amorphous SiO₂ with 4.1×10¹⁴ OH/cm², reaction O-H* + Hf(MeCp)2Me2 → O-Hf(MeCp)2Me* + CH4 (Hf(MeCp)2Me2 = dimethylbis(methylcyclopentadienyl)hafnium) at a full inhibitor layer of acetic acid (bound by AcOH + OH* → C2H3O2* + H2O; 3.4 per nm²), in-plane cell area 1.45 nm² | rev-vdW-DF2//r2SCAN+rVV10 (remark: not checked against measurements; one patch of a glass that a learned potential made; the slab has a lower form) | saddle-point energy relative to the isolated reactants 0.82 eV | activation barrier from the adsorbed state 1.61 eV | transition-state energy difference between the inhibited and uninhibited surfaces (inhibited − uninhibited, each at its best site) 1.27 eV | reaction energy from the separated reactants to the separated products -0.87 eV
gas-phase negative ion formation via e⁻ + CH₃CHF₂ → CH₃CHF + F⁻, parent molecule: 1,1-difluoroethane | PBE0-D3(BJ)//ωB97X-D3(BJ) (remark: not checked against measurements) | thermochemical onset at 0 K 1.80 eV